Calculated properties

HSE06 run on CuTaTe₃ (No. 62) finished: calculated energy band gap = 0.00 eV
PBE run on SrCoOSe (No. 186), compare: mixture finished: Eg (PBE) = 0.51 eV
r2SCAN run on Ca₂CuZn (No. 38) finished: average volume per atom = 25.0 A^3/atom
r2SCAN run on Sr₃Pt₃Bi₄ (No. 220) finished: average volume per atom = 27.8 A^3/atom